First-principles data

When Al(acac)(CH3)2* on Mo(111) (acac: acetylacetonate) is calculated with rev-vdW-DF2, the shortest bond from adsorbate Al to surface Mo is 2.71 Å, the shortest bond from adsorbate C to surface Mo is 2.20 Å, the shortest bond from adsorbate O to surface Mo is 2.11 Å, the Al-C bond length within the adsorbate is 2.17 Å, the longest C-C bond length within the adsorbate is 1.51 Å and the longest C-O bond length within the adsorbate is 1.43 Å.